Sc2MnPd9 (P4/mmm), neutral O interstitial, 24-atom cell by PBEsol+DMFT → largest local d moment surviving at long times in the paramagnet 4.017 μB, largest instantaneous d-electron local moment 4.092 μB
cesium tetrabromogallate (Pnma), neutral Br vacancy (V<sub>Br</sub>) (site 1 of 3), 24-atom cell, from the pure elements by HSE06 hybrid DFT (remark: doubtful: it includes the strain energy of another functional's geometry) → energy of formation 2.65 eV
BeGeP₄SnZn (I-4) by r2SCAN meta-GGA → C<sub>33</sub> 138.9 GPa, C<sub>44</sub> 68.49 GPa, Γ-point frequency of the computational cell's topmost phonon branch 538.3 cm^-1, ΔE<sub>mix</sub> vs. I-4 Be<sub>2</sub>SnGeP<sub>4</sub> and I-4 Zn<sub>2</sub>SnGeP<sub>4</sub> 16.01 meV per atom, VRH Poisson's ratio 0.230, longitudinal sound velocity v<sub>l</sub> (polycrystalline) 6.182 km s⁻¹
D03 triiron silicide, Os on the Fe site (Os<sub>Fe</sub>) (next to 4 Fe and 4 Si), 1 in 24 by DFT (PBEsol) → a 5.556 Å, average bond length at the dopant site (8 nearest neighbors) 2.471 Å, volume change per atom 1.487 %
Hf2Rh2Au (P4/mbm) by r2SCAN+SOC (remark: doubtful) → mean density of states in a window of roughly ±0.2 eV centred on E<sub>F</sub> 0.721 states/eV per atom
SrCuSb (P6<sub>3</sub>/mmc), Lu on the Sr site (Lu<sub>Sr</sub>), 25% Lu by BLYP → mean density of states in a window of roughly ±0.4 eV centred on E<sub>F</sub> 0.302 states/eV per atom
(11-20)-oriented ordered Ga<sub>0.8</sub>Al<sub>0.2</sub>P surface (R3m), 7.7 Å film by AM05 → E<sub>vac</sub> − E<sub>CBM</sub> 4.05 eV
NbIr (Pmma), Fe on the Nb site (Fe<sub>Nb</sub>) (site 2 of 2), 1 in 12 by HSEsol → mean density of states in a window of roughly ±0.4 eV centred on E<sub>F</sub> 0.586 states/eV per atom, near-E<sub>F</sub> spin polarization -3.39 %, largest atomic spin magnetic moment 3.262 μB
RhTeBr (C2/m), sheet, 1 layer by HISS+SOC → E<sub>vac</sub> − E<sub>CBM</sub> 4.10 eV
Ga<sub>2</sub>Al<sub>3</sub>PAs<sub>4</sub> (R3m), neutral antisite Al on the P sublattice (Al<sub>P</sub>), 70-atom cell by r2SCAN meta-GGA → computed maximum gap around the Fermi energy 0.946 eV, computed electronic gap between occupied and empty levels 0.253 eV
In2PAs (Pmn21), (100) surface, 10.6 Å film by r2SCAN meta-GGA (remark: doubtful: the k-mesh, or the interpolation on it, may be too coarse) → surface energy 0.67 J m⁻²
(11-20)-oriented Sc<sub>4</sub>Pt<sub>2</sub>AgZn surface (R-3m), 9.3 Å film by AM05 → workfunction 3.08 eV
InSb<sub>2</sub>Te<sub>4</sub> (R-3m), two-dimensional (2D) nanosheet, 1 layer by r2SCAN meta-GGA (remark: doubtful) → mean density of states in a window of roughly ±0.2 eV centred on E<sub>F</sub> 0.492 states/eV per atom
TiNi<sub>3</sub>Zn<sub>2</sub> (P4/mmm) by DFT (PBEsol) (remark: without LO-TO splitting) → highest Γ-point phonon frequency 262 cm^-1
natisite-type Na<sub>2</sub>TiGeO<sub>5</sub>, neutral H interstitial defect (H<sub>i</sub>), 36-atom cell by vdW-DF → total spin moment per cell 1 μB, largest atomic spin magnetic moment 0.773 μB
(110)-oriented Ti<sub>3</sub>IrO surface (Cmcm), 8.6 Å film by HSE06 hybrid DFT → mean density of states in a window of roughly ±0.4 eV centred on E<sub>F</sub> 0.427 states/eV per atom
(11-20)-oriented CoNi<sub>2</sub>Zn surface (R-3m), 3.8 Å film by DFT (PBEsol) → total magnetic moment per atom 0.71 μB/atom
MgAg<sub>2</sub>SnS<sub>4</sub> (P-42m), Cl on the S site (Cl<sub>S</sub>), 1 in 16 by BLYP → computed electronic gap between occupied and empty levels 0.000 eV
Ga2Al2PAs3 (Fmm2), Si substituting for As (site 1 of 2), 1 in 12 by r2SCAN meta-GGA → a 7.963 Å, length of lattice vector b 7.908 Å, lattice parameter c 11.28 Å, average bond length at the dopant site (4 nearest neighbors) 2.421 Å, volume change per atom 0.039 %
(110)-oriented MnFe<sub>3</sub>Ni surface (I4mm), 5.9 Å film by PBEsol+DMFT → largest local d moment surviving at long times in the paramagnet 2.652 μB, largest instantaneous d-electron local moment 3.119 μB
WMoSSe<sub>3</sub> (P2/m) by MACE-MPA-0+D3(BJ) (machine-learned potential) → polycrystalline shear modulus in the Voigt-Reuss-Hill approximation 30.40 GPa, E<sub>VRH</sub> 75.52 GPa, VRH Poisson's ratio 0.242
orthorhombic TlO4Cl (Pnma), (001) surface, 3.7 Å film by TASK → E<sub>vac</sub> − E<sub>CBM</sub> 1.40 eV
(100)-oriented Cd<sub>2</sub>HgSSe<sub>2</sub> surface (I-4m2), 4.3 Å film by PBEsol+D3 → VBM depth below vacuum 5.64 eV
(100)-oriented Cs<sub>2</sub>Sb surface (Pnma), 16.0 Å film by HISS → E<sub>vac</sub> − E<sub>CBM</sub> 1.05 eV